| Crystal | Space group | Functional | Reflectivity for light of wavelength 450 nm [%] | Reflectivity for light of wavelength 550 nm [%] | Reflectivity for light of wavelength 633 nm [%] | Reflectivity for light of wavelength 650 nm [%] |
|---|---|---|---|---|---|---|
| TiRhIn intermetallic | #189 | r²SCAN | 52 | 56 | 58 | 58 |